Calculated properties

We ran DFT (r2SCAN) on tetragonal yttrium ruthenium copper carbide (Y2RuCuC) (P4/mmm) and found that its permittivity at 633 nm (ε1) is 0.40 and its permittivity at 633 nm (ε2) is 14. When tetragonal Rh2ZnGa intermetallic (P4/mmm) is calculated with DFT (r2SCAN), the absorption of a small sphere in water (400 to 700 nm) is 17 μm²/μm³ and the absorption of a small sphere in water (700 to 1350 nm) is 7.9 μm²/μm³. When C5H3CuIN3S (P21/c) is calculated with r²SCAN+rVV10, the quadrupole coupling size (S) is 35.0 MHz, the highest NQR line (S) is 17.6 MHz, the field gradient Vzz (I) is 112 ×10²¹ V/m², the field gradient's asymmetry (I) is 0.13, the quadrupole coupling size (I) is 1865 MHz and the highest NQR line (I) is 558 MHz. We ran DFT (r2SCAN) on monoclinic La3NiGa3 intermetallic (C2/m) and found that its plasma frequency is 2.16 eV, its rms Fermi velocity is 2.39 ×10⁵ m/s, its resistivity times mean free path is 27.5 ×10⁻¹⁶ Ω m², its lowest plasma frequency is 1.93 eV, its highest plasma frequency is 2.27 eV and its resistivity times mean free path along best axis is 24.6 ×10⁻¹⁶ Ω m². We ran r²SCAN+rVV10 on triclinic Rb2Ag2ZrTeS3 (P1) and found that its formation energy is -1.11 eV per atom. We ran DFT (r2SCAN) on SrSiN2 (Cmce) and found that its formation energy is -1.39 eV per atom. When ruthenium-99 Mössbauer spectra of monoclinic Ba2Ru2Si2C (C2/m) is calculated with DFT (r2SCAN), the isomer shift against Ru metal (Ru) is -0.05 mm/s, the quadrupole coupling (Ru) is 0.29 mm/s, the field gradient Vzz (Ru) is 3.74 ×10²¹ V/m² and the field gradient's asymmetry (Ru) is 0.88. We ran DFT (r2SCAN) on tetragonal SmBi2O4I (P4/mmm) and found that its elastic constant (C11) is 163 GPa, its elastic constant (C12) is 78.9 GPa, its elastic constant (C13) is 32.8 GPa, its elastic constant (C33) is 81.1 GPa, its elastic constant (C44) is 26.1 GPa and its elastic constant (C66) is 76.2 GPa.